{"compound": "Ge dangling bond (backed by two Si and one Ge) with N in place of the Ge near the interface of SiO2 on relaxed Si0.25Ge0.75(001)", "system": "at a depth of 0.9 Å in the Si0.25Ge0.75 from interface 1", "method": "DFT (r2SCAN)", "remark": "one site in one model; shallow levels aren't counted", "stable charge state for EF from EV to EC in Si0.25Ge0.75 [e]": 0.00}